Relaxed structures from a DFT study of these cases:
- a layer of atomic N on the Rh(100) surface; 5.2 N atoms/nm²
- subsurface interstitial N under the Rh(100) surface
- inward diffusion of N at the Rh(100) surface
- outward diffusion of N at the Rh(100) surface
- the transition state for diffusion of N into the Rh(100) surface

They can include metastable forms, forms that only their symmetry keeps from distorting, and reference structures, such as a clean host or a free molecule. Many lattices were held, and may come from another functional. Learned potentials proposed many of the starting structures, and made any amorphous part.

A slab (3 N and 48 Rh atoms), relaxed in rev-vdW-DF2 with the first 16 atoms held:
51
Lattice="7.6136 0 0 0 7.6136 0 0 0 23" pbc="T T F"
Rh 1.903 0 5.5
Rh 5.71 0 5.5
Rh 0 1.903 5.5
Rh 3.807 1.903 5.5
Rh 1.903 3.807 5.5
Rh 5.71 3.807 5.5
Rh 0 5.71 5.5
Rh 3.807 5.71 5.5
Rh 0 0 7.403
Rh 3.807 0 7.403
Rh 1.903 1.903 7.403
Rh 5.71 1.903 7.403
Rh 0 3.807 7.403
Rh 3.807 3.807 7.403
Rh 1.903 5.71 7.403
Rh 5.71 5.71 7.403
Rh 0 1.903 9.3
Rh 3.807 1.903 9.302
Rh 1.901 3.809 9.298
Rh 5.713 3.809 9.298
Rh 0 5.71 9.295
Rh 3.807 5.71 9.3
Rh 1.901 7.611 9.298
Rh 5.713 7.611 9.298
Rh 0 0.002 11.22
Rh 3.807 0.008 11.221
Rh 1.911 1.903 11.221
Rh 5.702 1.903 11.221
Rh 0 3.805 11.22
Rh 3.807 3.799 11.221
Rh 1.906 5.71 11.219
Rh 5.708 5.71 11.219
Rh 0 1.903 13.062
Rh 3.807 1.903 13.1
Rh 1.89 3.82 13.097
Rh 5.723 3.82 13.097
Rh 3.807 5.71 13.062
Rh 1.89 7.601 13.097
Rh 5.723 7.601 13.097
Rh 0 5.71 13.155
Rh 0 0.041 15.009
Rh 0 3.766 15.009
Rh 1.943 5.71 15.009
Rh 5.67 5.71 15.009
Rh 3.807 0.021 15.098
Rh 1.924 1.903 15.098
Rh 5.689 1.904 15.098
Rh 3.807 3.786 15.098
N 0 1.904 15.768
N 3.807 1.903 15.829
N 3.807 5.71 15.768

A slab (3 N and 48 Rh atoms), relaxed in rev-vdW-DF2 with the first 16 atoms held:
51
Lattice="7.6136 0 0 0 7.6136 0 0 0 23" pbc="T T F"
Rh 1.903 0 5.5
Rh 5.71 0 5.5
Rh 0 1.903 5.5
Rh 3.807 1.903 5.5
Rh 1.903 3.807 5.5
Rh 5.71 3.807 5.5
Rh 0 5.71 5.5
Rh 3.807 5.71 5.5
Rh 0 0 7.403
Rh 3.807 0 7.403
Rh 1.903 1.903 7.403
Rh 5.71 1.903 7.403
Rh 0 3.807 7.403
Rh 3.807 3.807 7.403
Rh 1.903 5.71 7.403
Rh 5.71 5.71 7.403
Rh 1.895 0 9.3
Rh 5.719 0 9.3
Rh 0 1.904 9.297
Rh 3.807 1.904 9.297
Rh 1.892 3.807 9.296
Rh 5.722 3.807 9.296
Rh 0 5.71 9.297
Rh 3.807 5.71 9.297
Rh 3.807 3.807 11.144
Rh 3.807 0 11.201
Rh 1.893 1.893 11.209
Rh 5.721 1.893 11.209
Rh 0 3.807 11.23
Rh 1.893 5.721 11.209
Rh 5.721 5.721 11.209
Rh 0 0 11.251
Rh 1.898 0 13.127
Rh 5.716 0 13.127
Rh 3.807 1.897 13.072
Rh 3.807 5.717 13.072
Rh 0 1.912 13.163
Rh 1.906 3.807 13.168
Rh 5.708 3.807 13.168
Rh 0 5.701 13.163
N 3.807 3.807 13.865
Rh 0 0 14.969
Rh 0 3.807 14.998
Rh 1.961 1.908 15.069
Rh 5.653 1.908 15.069
Rh 1.961 5.705 15.069
Rh 5.653 5.706 15.069
Rh 3.807 0 15.181
Rh 3.807 3.807 15.801
N 3.807 1.799 15.916
N 3.807 5.814 15.916

A slab (3 N and 48 Rh atoms), relaxed in rev-vdW-DF2 with the first 16 atoms held:
51
Lattice="7.6136 0 0 0 7.6136 0 0 0 23" pbc="T T F"
Rh 1.903 0 5.5
Rh 5.71 0 5.5
Rh 0 1.903 5.5
Rh 3.807 1.903 5.5
Rh 1.903 3.807 5.5
Rh 5.71 3.807 5.5
Rh 0 5.71 5.5
Rh 3.807 5.71 5.5
Rh 0 0 7.403
Rh 3.807 0 7.403
Rh 1.903 1.903 7.403
Rh 5.71 1.903 7.403
Rh 0 3.807 7.403
Rh 3.807 3.807 7.403
Rh 1.903 5.71 7.403
Rh 5.71 5.71 7.403
Rh 1.894 0.002 9.299
Rh 5.719 0.006 9.289
Rh 3.806 1.901 9.314
Rh 7.604 1.903 9.295
Rh 1.901 3.803 9.293
Rh 5.723 3.811 9.307
Rh 0.003 5.712 9.291
Rh 3.807 5.705 9.297
Rh 0 0 11.235
Rh 3.802 0.004 11.207
Rh 1.882 1.9 11.222
Rh 5.703 1.892 11.205
Rh 0.01 3.805 11.21
Rh 3.791 3.807 11.209
Rh 1.918 5.705 11.211
Rh 5.708 5.732 11.196
Rh 3.812 5.727 13.041
Rh 3.778 1.86 13.111
Rh 7.598 1.89 13.137
Rh 1.904 3.796 13.131
Rh 5.747 3.876 13.107
Rh 0.007 5.699 13.096
Rh 1.905 7.594 13.116
Rh 5.722 7.609 13.156
N 4.828 2.826 14.403
Rh 0.047 3.89 14.965
Rh 2.076 5.643 15.028
Rh 5.578 5.688 15.037
Rh 0.074 7.469 14.951
Rh 1.819 1.912 15.092
Rh 3.826 0.112 15.291
Rh 6.063 1.785 15.357
Rh 3.801 3.629 15.792
N 3.822 5.756 15.873
N 3.288 1.729 16.205

A slab (3 N and 48 Rh atoms), relaxed in rev-vdW-DF2 with the first 16 atoms held:
51
Lattice="7.6136 0 0 0 7.6136 0 0 0 23" pbc="T T F"
Rh 1.903 0 5.5
Rh 5.71 0 5.5
Rh 0 1.903 5.5
Rh 3.807 1.903 5.5
Rh 1.903 3.807 5.5
Rh 5.71 3.807 5.5
Rh 0 5.71 5.5
Rh 3.807 5.71 5.5
Rh 0 0 7.403
Rh 3.807 0 7.403
Rh 1.903 1.903 7.403
Rh 5.71 1.903 7.403
Rh 0 3.807 7.403
Rh 3.807 3.807 7.403
Rh 1.903 5.71 7.403
Rh 5.71 5.71 7.403
Rh 0 5.71 9.244
Rh 1.922 0.024 9.293
Rh 5.691 0.024 9.293
Rh 0 1.903 9.299
Rh 3.807 1.903 9.314
Rh 1.922 3.783 9.293
Rh 5.691 3.783 9.293
Rh 3.807 5.71 9.297
Rh 3.807 0.017 11.262
Rh 0 0.106 11.265
Rh 1.937 1.903 11.261
Rh 5.677 1.903 11.26
Rh 0 3.701 11.265
Rh 3.807 3.79 11.262
N 0 5.71 11.275
Rh 2.003 5.71 11.257
Rh 5.611 5.71 11.257
Rh 3.807 1.903 13.139
Rh 1.902 0.023 13.205
Rh 5.712 0.023 13.205
Rh 0 1.903 13.225
Rh 1.902 3.784 13.205
Rh 5.712 3.784 13.205
Rh 3.807 5.71 13.152
Rh 0 5.71 13.301
Rh 0 0.014 15.039
Rh 0 3.792 15.04
Rh 1.948 1.903 15.109
Rh 5.665 1.903 15.109
Rh 1.958 5.71 15.1
Rh 5.655 5.71 15.1
Rh 3.807 0.001 15.203
Rh 3.806 3.806 15.203
N 3.807 1.903 15.887
N 3.807 5.71 15.896

A slab (3 N and 48 Rh atoms), relaxed in rev-vdW-DF2 with the first 16 atoms held:
51
Lattice="7.6136 0 0 0 7.6136 0 0 0 23" pbc="T T F"
Rh 1.903 0 5.5
Rh 5.71 0 5.5
Rh 0 1.903 5.5
Rh 3.807 1.903 5.5
Rh 1.903 3.807 5.5
Rh 5.71 3.807 5.5
Rh 0 5.71 5.5
Rh 3.807 5.71 5.5
Rh 0 0 7.403
Rh 3.807 0 7.403
Rh 1.903 1.903 7.403
Rh 5.71 1.903 7.403
Rh 0 3.807 7.403
Rh 3.807 3.807 7.403
Rh 1.903 5.71 7.403
Rh 5.71 5.71 7.403
Rh 1.891 0 9.298
Rh 5.723 0 9.298
Rh 0 1.901 9.295
Rh 3.807 1.885 9.3
Rh 1.878 3.807 9.305
Rh 5.735 3.807 9.305
Rh 0 5.713 9.295
Rh 3.807 5.728 9.3
Rh 3.807 3.807 11.104
Rh 3.807 0 11.201
Rh 1.877 1.879 11.221
Rh 5.736 1.879 11.221
Rh 0 3.807 11.23
Rh 1.877 5.735 11.221
Rh 5.736 5.735 11.221
Rh 0 0 11.267
N 3.807 3.807 13.032
Rh 3.807 1.811 13.125
Rh 3.807 5.802 13.125
Rh 1.882 0 13.166
Rh 5.731 0 13.166
Rh 0 1.893 13.191
Rh 1.844 3.807 13.193
Rh 5.769 3.807 13.193
Rh 0 5.721 13.191
Rh 0 0 15.012
Rh 0 3.807 15.02
Rh 1.985 1.954 15.094
Rh 5.628 1.954 15.094
Rh 1.985 5.659 15.094
Rh 5.629 5.659 15.094
Rh 3.806 0 15.268
N 3.807 1.861 15.931
N 3.807 5.752 15.93
Rh 3.807 3.806 16.032

A slab (3 N and 48 Rh atoms), relaxed in rev-vdW-DF2 with the first 16 atoms held:
51
Lattice="7.6136 0 0 0 7.6136 0 0 0 23" pbc="T T F"
Rh 1.903 0 5.5
Rh 5.71 0 5.5
Rh 0 1.903 5.5
Rh 3.807 1.903 5.5
Rh 1.903 3.807 5.5
Rh 5.71 3.807 5.5
Rh 0 5.71 5.5
Rh 3.807 5.71 5.5
Rh 0 0 7.403
Rh 3.807 0 7.403
Rh 1.903 1.903 7.403
Rh 5.71 1.903 7.403
Rh 0 3.807 7.403
Rh 3.807 3.807 7.403
Rh 1.903 5.71 7.403
Rh 5.71 5.71 7.403
Rh 1.874 0 9.287
Rh 0.026 1.906 9.284
Rh 3.796 1.915 9.304
Rh 1.9 3.805 9.31
Rh 5.716 3.834 9.285
Rh 3.806 5.686 9.288
Rh 7.612 5.712 9.31
Rh 5.727 7.604 9.302
Rh 5.835 2.019 11.121
Rh 3.687 7.503 11.125
Rh 1.889 1.913 11.254
Rh 0.023 3.837 11.269
Rh 3.799 3.815 11.26
Rh 1.888 5.681 11.261
Rh 5.713 5.695 11.26
Rh 0.017 7.597 11.263
N 4.772 0.946 12.228
Rh 3.805 5.689 13.145
Rh 0.012 1.9 13.233
Rh 1.853 3.826 13.174
Rh 5.744 3.82 13.19
Rh 0.022 5.699 13.212
Rh 1.876 7.6 13.184
Rh 3.689 2.024 13.302
Rh 5.835 7.506 13.346
Rh 7.607 3.807 15.042
Rh 5.695 1.93 15.149
Rh 1.961 5.703 15.097
Rh 0.066 7.58 15.099
Rh 3.786 0.014 15.243
Rh 1.881 1.915 15.17
Rh 5.654 5.669 15.155
Rh 3.79 3.802 15.262
N 3.81 1.906 15.901
N 3.808 5.728 15.915

A slab (3 N and 48 Rh atoms), relaxed in rev-vdW-DF2 with the first 16 atoms held:
51
Lattice="7.6136 0 0 0 7.6136 0 0 0 23" pbc="T T F"
Rh 1.903 0 5.5
Rh 5.71 0 5.5
Rh 0 1.903 5.5
Rh 3.807 1.903 5.5
Rh 1.903 3.807 5.5
Rh 5.71 3.807 5.5
Rh 0 5.71 5.5
Rh 3.807 5.71 5.5
Rh 0 0 7.403
Rh 3.807 0 7.403
Rh 1.903 1.903 7.403
Rh 5.71 1.903 7.403
Rh 0 3.807 7.403
Rh 3.807 3.807 7.403
Rh 1.903 5.71 7.403
Rh 5.71 5.71 7.403
Rh 5.715 3.807 9.24
Rh 1.897 0 9.313
Rh 5.719 0 9.298
Rh 0.025 1.879 9.294
Rh 3.781 1.877 9.293
Rh 1.898 3.807 9.3
Rh 0.025 5.735 9.294
Rh 3.781 5.736 9.293
Rh 0.026 0 11.27
Rh 3.788 0 11.262
Rh 5.71 1.802 11.255
Rh 1.916 1.88 11.263
Rh 0.102 3.807 11.263
Rh 3.706 3.807 11.256
N 5.708 3.807 11.272
Rh 1.916 5.734 11.263
Rh 5.71 5.812 11.255
Rh 1.878 0 13.183
Rh 5.741 0 13.195
Rh 0.026 1.889 13.241
Rh 3.789 1.875 13.164
Rh 1.886 3.807 13.193
Rh 0.026 5.725 13.241
Rh 3.789 5.739 13.164
Rh 5.738 3.807 13.276
Rh 0.003 0 15.039
Rh 0.024 3.807 15.044
Rh 1.943 1.902 15.105
Rh 5.67 1.892 15.104
Rh 1.943 5.712 15.105
Rh 5.669 5.722 15.104
Rh 3.802 0 15.198
Rh 3.8 3.807 15.206
N 3.807 1.901 15.882
N 3.807 5.712 15.881

A slab (3 N and 48 Rh atoms), relaxed in rev-vdW-DF2 with the first 16 atoms held:
51
Lattice="7.6136 0 0 0 7.6136 0 0 0 23" pbc="T T F"
Rh 1.903 0 5.5
Rh 5.71 0 5.5
Rh 0 1.903 5.5
Rh 3.807 1.903 5.5
Rh 1.903 3.807 5.5
Rh 5.71 3.807 5.5
Rh 0 5.71 5.5
Rh 3.807 5.71 5.5
Rh 0 0 7.403
Rh 3.807 0 7.403
Rh 1.903 1.903 7.403
Rh 5.71 1.903 7.403
Rh 0 3.807 7.403
Rh 3.807 3.807 7.403
Rh 1.903 5.71 7.403
Rh 5.71 5.71 7.403
Rh 5.717 0 9.294
Rh 3.812 1.904 9.303
Rh 7.611 1.904 9.306
Rh 1.897 3.809 9.303
Rh 5.717 3.806 9.295
Rh 0.001 5.71 9.292
Rh 3.808 5.71 9.295
Rh 1.897 7.611 9.303
Rh 1.907 1.904 11.168
Rh 5.708 1.904 11.212
Rh 3.832 3.826 11.212
Rh 7.589 3.837 11.217
Rh 1.912 5.71 11.209
Rh 5.699 5.71 11.23
Rh 3.831 7.595 11.212
Rh 7.589 7.584 11.217
Rh 3.875 1.903 13.134
Rh 5.72 3.823 13.141
Rh 3.819 5.71 13.09
Rh 5.719 7.599 13.14
Rh 7.502 1.904 13.187
Rh 1.889 3.892 13.162
Rh 7.593 5.711 13.16
Rh 1.888 7.529 13.162
N 1.858 1.903 13.254
Rh 7.571 3.868 15.032
Rh 7.573 7.554 15.032
Rh 5.707 1.903 15.107
Rh 1.974 5.711 15.069
Rh 5.641 5.712 15.053
Rh 3.827 0.018 15.229
Rh 1.9 1.906 15.224
Rh 3.829 3.792 15.228
N 3.865 1.905 15.9
N 3.811 5.712 15.881

A slab (3 N and 48 Rh atoms), relaxed in rev-vdW-DF2 with the first 16 atoms held:
51
Lattice="7.6136 0 0 0 7.6136 0 0 0 23" pbc="T T F"
Rh 1.903 0 5.5
Rh 5.71 0 5.5
Rh 0 1.903 5.5
Rh 3.807 1.903 5.5
Rh 1.903 3.807 5.5
Rh 5.71 3.807 5.5
Rh 0 5.71 5.5
Rh 3.807 5.71 5.5
Rh 0 0 7.403
Rh 3.807 0 7.403
Rh 1.903 1.903 7.403
Rh 5.71 1.903 7.403
Rh 0 3.807 7.403
Rh 3.807 3.807 7.403
Rh 1.903 5.71 7.403
Rh 5.71 5.71 7.403
Rh 1.902 0.003 9.307
Rh 5.724 0 9.29
Rh -0.001 1.898 9.292
Rh 3.811 1.907 9.296
Rh 1.898 3.811 9.299
Rh 5.714 3.806 9.295
Rh 3.801 5.71 9.299
Rh 7.61 5.704 9.309
Rh 3.826 0 11.198
Rh 7.598 0.016 11.219
Rh 1.912 1.915 11.202
Rh 5.702 1.905 11.221
Rh 0.002 3.785 11.213
Rh 3.803 3.816 11.224
Rh 1.918 5.704 11.218
Rh 5.698 5.708 11.216
Rh 1.926 0.048 13.087
Rh 5.713 0.01 13.12
Rh 3.792 1.901 13.058
Rh 1.886 3.808 13.125
Rh 5.722 3.807 13.101
Rh 3.807 5.712 13.101
Rh 7.543 5.678 13.114
Rh 7.61 1.909 13.161
N 0.827 6.782 14.396
Rh 5.605 1.943 14.998
Rh 7.585 3.768 14.985
Rh 1.963 1.959 15.054
Rh 3.842 3.823 15.11
Rh 5.693 5.705 15.068
Rh 3.825 7.593 15.157
Rh 1.99 5.595 15.3
Rh 7.441 0.3 15.441
N 3.792 1.909 15.81
N 3.892 5.703 15.891

A slab (3 N and 48 Rh atoms), relaxed in rev-vdW-DF2 with the first 16 atoms held:
51
Lattice="7.6136 0 0 0 7.6136 0 0 0 23" pbc="T T F"
Rh 1.903 0 5.5
Rh 5.71 0 5.5
Rh 0 1.903 5.5
Rh 3.807 1.903 5.5
Rh 1.903 3.807 5.5
Rh 5.71 3.807 5.5
Rh 0 5.71 5.5
Rh 3.807 5.71 5.5
Rh 0 0 7.403
Rh 3.807 0 7.403
Rh 1.903 1.903 7.403
Rh 5.71 1.903 7.403
Rh 0 3.807 7.403
Rh 3.807 3.807 7.403
Rh 1.903 5.71 7.403
Rh 5.71 5.71 7.403
Rh 1.895 0.003 9.311
Rh 0.01 1.896 9.299
Rh 3.783 1.901 9.29
Rh 1.926 3.808 9.285
Rh 5.707 3.816 9.299
Rh 0.003 5.732 9.286
Rh 3.81 5.708 9.313
Rh 5.714 7.591 9.286
Rh 5.603 1.79 11.136
Rh 0.114 3.928 11.136
Rh 1.921 1.893 11.254
Rh 3.787 3.814 11.262
Rh 1.938 5.735 11.258
Rh 5.689 5.727 11.252
Rh 0.008 7.59 11.254
Rh 3.782 7.596 11.26
N 6.647 2.877 12.254
Rh 3.79 1.897 13.15
Rh 3.787 5.745 13.133
Rh 1.896 3.817 13.192
Rh 0 5.713 13.218
Rh 1.895 7.59 13.178
Rh 5.728 7.606 13.186
Rh 0.115 1.794 13.348
Rh 5.588 3.931 13.358
Rh 5.653 1.887 15.125
Rh 0.018 3.841 15.065
Rh 1.945 5.706 15.105
Rh 0.011 7.558 15.086
Rh 3.774 0.016 15.205
Rh 1.947 1.918 15.152
Rh 5.634 5.778 15.163
Rh 3.778 3.813 15.305
N 3.823 1.902 15.92
N 3.776 5.738 15.926

A slab (3 N and 48 Rh atoms), relaxed in rev-vdW-DF2 with the first 16 atoms held:
51
Lattice="7.6136 0 0 0 7.6136 0 0 0 23" pbc="T T F"
Rh 1.903 0 5.5
Rh 5.71 0 5.5
Rh 0 1.903 5.5
Rh 3.807 1.903 5.5
Rh 1.903 3.807 5.5
Rh 5.71 3.807 5.5
Rh 0 5.71 5.5
Rh 3.807 5.71 5.5
Rh 0 0 7.403
Rh 3.807 0 7.403
Rh 1.903 1.903 7.403
Rh 5.71 1.903 7.403
Rh 0 3.807 7.403
Rh 3.807 3.807 7.403
Rh 1.903 5.71 7.403
Rh 5.71 5.71 7.403
Rh 1.901 0 9.3
Rh 5.713 0 9.3
Rh 0 1.898 9.298
Rh 3.807 1.9 9.303
Rh 1.897 3.807 9.296
Rh 5.717 3.807 9.296
Rh 0 5.716 9.299
Rh 3.807 5.714 9.303
Rh 0 0 11.212
Rh 1.924 1.89 11.215
Rh 5.69 1.89 11.214
Rh 0 3.806 11.164
Rh 3.807 3.807 11.193
Rh 1.924 5.724 11.215
Rh 5.69 5.724 11.215
Rh 3.807 0 11.252
Rh 1.875 0 13.13
Rh 5.74 0 13.13
Rh 3.807 1.929 13.097
Rh 1.895 3.807 13.126
Rh 5.718 3.807 13.126
Rh 3.807 5.684 13.097
Rh 0 1.894 13.167
Rh 0 5.719 13.168
N 0 3.807 13.825
Rh 0 -0.001 15.005
Rh 1.952 1.877 15.09
Rh 5.662 1.877 15.091
Rh 1.952 5.736 15.091
Rh 5.663 5.736 15.091
Rh 3.807 7.613 15.144
Rh 3.807 3.807 15.181
Rh 7.607 3.801 15.644
N 3.807 1.906 15.836
N 3.808 5.707 15.837
